| Formula | Space group | System | Method | Remark | Calculated band gap [eV] | measured |
|---|---|---|---|---|---|---|
| ZrTa3Pt2Ge4 | P1, triclinic | - | DFT-HSE06 | - | 0.00 | - |
| ordered Hf0.5Ti0.5Te2 | P2/m, monoclinic | - | r²SCAN+rVV10 | - | 0.00 | - |
| Cd2Zn2S3Te | R3m, rhombohedral | - | PBE0 | - | 1.19 | - |
| LaPdSi2 | Cmcm, orthorhombic | +1.5% biaxial strain in the (001) plane | DFT-r2SCAN | - | 0.00 | - |
| C4H6N2Se3 | P21/c, monoclinic | - | mBEEF | - | 2.68 | - |
| TiNbV2N4 | P4/mmm, tetragonal | +2% biaxial strain in the (110) plane | LAK | - | 0.00 | - |
| In2NAs | R3m, rhombohedral | - | DFT-PBEsol | - | 0.00 | - |
| B7As3Sb4 | R3, rhombohedral | - | HSEsol | - | 1.46 | - |
| VS2H | R3m, rhombohedral | +3% uniaxial strain along [1-100], other dimensions held | HSE06+D3 | - | 1.64 | - |
| Be3Zn2CdSe3Te3 | Cm, monoclinic | - | DFT-HSE06 | - | 1.84 | - |
| MnCo4Fe4 | I4/mmm, tetragonal | - | DFT-HSE06 | - | 0.00 | - |
| Fe3PdNi12 | P4/mmm, tetragonal | - | HISS | doubtful: the cell isn't fully relaxed | 0.00 | - |
| VSi | Fm-3m, cubic | - | DFT-HSE06 | - | 0.00 | - |
| C6H18Cr2N12 | R-3, rhombohedral | -0.8% uniaxial strain along [1-100] | r²SCAN+rVV10 | - | 2.87 | - |
| beta-dichromium nitride | - | -2.4% uniaxial strain along [0001], other dimensions held | optB86b-vdW | - | 0.00 | unstrained Cr2N (P-31m): band gap 0 eV (metallic, no gap) |
| Y3LuSc2O9 | P3m1, trigonal | on the lattice of La3LuSc2O9 | DD-PBE0 | - | 5.00 | - |
| Ti2TaMoCu2 | P4mm, tetragonal | - | HSE12s | - | 0.00 | - |
| Hf4MoSe5Te5 | P3m1, trigonal | - | DFT-HSE06 | - | 0.00 | - |
| C18H16N2O4 | P-1, triclinic | at 3 GPa | HSE06+D3(BJ) | - | 3.25 | - |
| C3H20Cl2N2O5Pt | P-1 | at 1 GPa | DD-r²SCANH | - | 5.64 | - |
| Sr3Bi2Se6 | R-3m | -1.2% uniaxial strain along [1-100] | r²SCAN+D3(BJ) | - | 1.01 | - |
| Sc2Ni4SiGeC2 | Amm2 | - | DFT-HSE06 | - | 0.00 | - |
| La2SiO5 (lanthanum oxyorthosilicate) | C2/c, monoclinic | +3% biaxial strain in the (001) plane | AM05 | - | 4.14 | La2SiO5 (P21/c): optical gap 4.94 eV (undoped, indirect-allowed Tauc plot, diffuse reflectance) |
| Sc4PtNi2Sn | R-3m, rhombohedral | - | DFT-HSE06 | - | 0.00 | - |